Computed values

Within DD-r2SCAN + one-dimensional multiphonon theory with HSE06 coupling, a Nb_Hf-V_O pair in baddeleyite-type HfO₂ (4-fold Hf-coordinated O site, mean distance 2.20 Å, total magnetic moment 2 μB for q = -1 and 1 μB for q = -2) (remark: such values missed their lab check badly, and real capture can be far faster) is found to have a σ_n(T = 300 K) for direct multiphonon capture of an electron at a defect of charge -1 of 6.8e-17 cm².